Computed values

## Ti4Ru5Ge (space group P4/mmm)
GGA-PBEsol results
volume per atom: 14.0 Å³/atom

## (100)-oriented Pb<sub>4</sub>Se<sub>3</sub>Te surface (space group Imm2), t<sub>film</sub> = 12.4 Å
HSE results
IP: 4.58 eV